Computed values

Calculations on an O atom (bonded to 2 In and 1 Ga; to 1 In and 1 Ga without the defect; 3.53 Å from the defect) at interstitial H (charge +1; as a hydroxyl; nearest metals Zn at 2.4 Å, In at 2.6 Å, In at 2.7 Å, Zn at 2.9 Å and Zn at 3.0 Å) in non-crystalline InGaZnO4 formed by cooling at 3 kelvin per picosecond with LAK on r2SCAN geometries (remark: such values missed their lab check; a learned potential made the glass) yield a ¹⁷O quadrupole coupling C_Q (eQV_zz/h) of -4.15 MHz.